Simulation summary

- Na3NbS2Se2 (Fmm2, orthorhombic), neutral selenium on the niobium site, 32 atoms per supercell: PBE0-1/3 (remark: doubtful) calculated widest gap near the Fermi level 2.283 eV